First-principles data

1. Cs₂CaMgP₂ in P4̄m2, #115: r2SCAN calculated energy gap 1.81 eV
2. Sn₂BiSbS₅ in R3m, #160: LAK (remark: doubtful: it includes the strain energy of another functional's geometry) ΔEf -0.32 eV/atom
3. Ca₂CuAuO₄ in P4/mmm, #123: MACE-MPA-0 (machine-learned potential) ΔEf -1.70 eV/atom
4. CdBe₃S₃Se in Pmm2, #25, -3% uniaxial strain parallel to [100]: r2SCAN total energy per atom referenced to zero strain 6.502 meV atom⁻¹, uniaxial tensile stress (negative in compression) -4.060 GPa
5. Cs₂K₂ZnP₂ in R3̄m, #166, (112̄0) biaxial strain, ε∥ = +1.5%, ε⊥ = 0: r2SCAN total energy per atom referenced to zero strain 1.954 meV atom⁻¹, half-trace of the in-plane stress tensor (compression negative) 0.521 GPa
6. Rb2CaCl2I2 in I4/mmm: LAK calculated energy gap 4.72 eV
7. NaAuCdSiS2Se2 in P1: HISS calculated minimum vertical band gap 3.207 eV
8. Pd₂CuZn in C2/m, #12: PET-OMat-S (machine-learned potential) isotropic shear modulus μ (Hill approximation) 49.48 GPa, E_Hill 133.0 GPa, ν (Hill average) 0.344, longitudinal wave velocity of the polycrystalline aggregate 4.572 km/s, shear sound speed (polycrystalline) 2.229 km/s, Debye temperature from elastic constants 307.5 K
9. YAg₅ in F4̄3m, #216: BLYP (remark: without LO-TO splitting) highest phonon wavenumber at q = 0 (without LO–TO splitting) 236 1/cm
10. K₂MnCl₄Br₂ in I4/mmm, #139: PBEsol magnetization M 0.33 μB/atom
11. PtNi₃ in R3̄m, #166, sheared by +1.5% between the [11̄00] and [0001] axes: r2SCAN (remark: without LO-TO splitting) highest phonon wavenumber at q = 0 (without LO–TO splitting) 265 1/cm
12. W3B2 in P4/mbm: PBEsol bulk modulus B0 350 GPa
13. SbSO₃F in P2₁/m, #11: HSE06 calculated energy gap 4.97 eV
14. Na₂YAuI₅Br in P1, #1: r2SCAN average volume per atom 37.6 Å³/atom
15. Zr₂CO in R3̄m, #166: PBEsol (remark: without LO-TO splitting) highest phonon wavenumber at q = 0 (without LO–TO splitting) 641 1/cm
16. Ti4CuAl5 in P-6m2: r2SCAN ρ(300 K) 44.0 micro-ohm cm
17. CrPt₂Pd in P4/mmm, #123: PBEsol density of states within about 0.2 eV of the Fermi energy 1.226 states/eV per atom, average vF 2.869 10⁵ m/s, spin polarisation in the vicinity of the Fermi level 58.16 %, isotropic shear modulus μ (Hill approximation) 104.3 GPa, E_Hill 273.5 GPa, second-order elastic constant C11 340.9 GPa
18. GeZr₃O₈ in I4̄2m, #121: TASK calculated energy gap 5.30 eV
19. In₂AlP₂As in P3m1, #156, -3% isotropic strain within the (0001) plane: HSE06 calculated energy gap 1.86 eV
20. stannite Cu₂HgGeTe₄ in I4̄2m, #121, same cell size and shape as Cu₂HgSnTe₄: PET-OMAD-S (machine-learned potential) (remark: without LO-TO splitting) highest phonon wavenumber at q = 0 (without LO–TO splitting) 199 1/cm
21. AlB₄N₄P in R3m, #160: PET-MAD-S 1.6 (machine-learned potential) wavenumber of the lowest-lying optical phonon at the Brillouin zone centre (negative if imaginary) 161.7 1/cm
22. BaSrCu₂Cr₂As₄ in C222, #21: HSE06 magnetization M 0.60 μB/atom
23. YScAg in I4mm, #107: PBEsol ΔEf -0.16 eV/atom
24. Cd₂GeS₄ in I4̄, #82: HLE17 calculated minimum vertical band gap 2.491 eV
25. Ti₄S₅Se₃ in Pm, #6: rVV10 wavenumber of the lowest-lying optical phonon at the Brillouin zone centre (negative if imaginary) -76.10 1/cm
26. NbAuLi in Cmme: PBEsol+DMFT largest lasting magnetic moment of any d shell in the paramagnetic regime 0.126 Bohr magnetons, largest instantaneous d-shell magnetic moment 1.750 Bohr magnetons, quasiparticle mass enhancement factor m*/mb 1.082
27. K₄Pd₂SO₅ in Cm, #8: HSE06 (remark: doubtful: the cell and its end members may not have kept one structure) ΔE_mix vs. C2/m K₂PdO₃ and C2/m K₂PdS₃ 62.12 meV atom⁻¹
28. AlB2-type hafnium diboride, +2.25% isotropic strain within the (101̄0) plane: r2SCAN+D3(BJ)+SOC density of states within about 0.2 eV of the Fermi energy 0.093 states/eV per atom, total energy per atom referenced to zero strain 19.00 meV atom⁻¹, half-trace of the in-plane stress tensor (compression negative) 13.27 GPa
29. Al₆P₂AsSb₃ in P3m1, #156: PBEsol average volume per atom 25.0 Å³/atom
30. LiCuInAlSe₄ in I4̄, #82: PET-OMat-S (machine-learned potential) isotropic shear modulus μ (Hill approximation) 20.43 GPa, E_Hill 53.24 GPa, second-order elastic constant C11 61.14 GPa, second-order elastic constant C12 35.55 GPa, second-order elastic constant C13 36.54 GPa, second-order elastic constant C33 66.05 GPa
31. Rb₂AgInBr₄ in P2/m, #10: MACE-MPA-0 (machine-learned potential) bulk modulus B0 12 GPa
32. Li₂InGaSe₄ in I4̄, #82, at a pressure of 1.5 GPa: PBEsol+D3(BJ) average volume per atom 22.8 Å³/atom